Computed values

Task: estimate the PET-OMAD-S (machine-learned potential) result for PtNi8Si3 (P1) (short dopant–dopant distance) (remark: doubtful: the cells may differ in a second way, such as a distortion that only some of them made, so their differences needn't come from the stated change).
Answer: interaction energy of the pair (negative for attraction) 0.033 eV

Task: estimate the r2SCAN+SOC result for a (010)-oriented Al8CuRh2 surface (C2/m) (thickness t = 20.4 Å).
Answer: work function 4.40 eV

Task: estimate the PBEsol result for a (11-20)-oriented Sn2GeSe3 surface (P3m1) (thickness t = 4.1 Å).
Answer: ionization potential 4.79 eV

Task: estimate the PBEsol result for substitutional As on the P site (As_P) (site 2 of 2) in Cu2MgP2O8 (P1) (1 out of 8).
Answer: lattice constant a 4.855 Å, lattice constant b 5.338 Å, lattice constant c 6.334 Å, mean distance from the doped site to its 4 nearest neighbours 1.706 Å and change in volume per atom 1.140 %

Task: estimate the PBEsol result for the (100) surface of TlCuF3 (I4/mcm) (11.9 Å film).
Answer: work function 6.30 eV

Q: What does r2SCAN+SOC give for substitutional Nb on the Ta site (Nb_Ta) in GaNi6Ta (P4/mmm) (1 out of 4) (remark: doubtful: it includes the strain energy of another functional's geometry)?
A: The substitution energy is 0.33 eV.

Q: What does mBEEF give for substitutional vanadium on the Pt site in MnPt (P4/mmm) (1 out of 16)?
A: The density of states within about 0.4 eV of the Fermi level is 0.436 states/eV per atom, the spin polarisation near the Fermi level is 7.61 %, the net spin moment of the cell is 2.745 μB and the largest spin moment on one atom is 3.934 μB.

Q: What does TM give for substitutional Al on the B site (Al_B) in molybdenum triboride (R-3m) (1 out of 24) (remark: doubtful: it includes the strain energy of another functional's geometry)?
A: The substitution energy is 3.36 eV.

Q: What does HSE06 give for a (11-20)-oriented Bi2CuCs5 surface (R-3m) (thickness t = 9.7 Å)?
A: The surface energy is 0.24 J/m².

Task: estimate the r2SCAN result for CaSrBa2Se3S (Pm) (remark: doubtful).
Answer: mean electron effective mass 0.43 electron masses

Q: What does r2SCAN give for substitutional Bi on the Fe site (Bi_Fe) in double perovskite WFeBa2O6 (Fm-3m) (1 out of 4)?
A: The lattice constant a is 8.258 Å, the mean distance from the doped site to its 6 nearest neighbours is 2.227 Å and the change in volume per atom is 6.231 %.

Task: estimate the LDA result for substitutional Mo on the vanadium site (Mo_V) in Au2VNb2 (I4/mmm) (1 out of 5).
Answer: density of states within about 0.4 eV of the Fermi level 0.707 states/eV per atom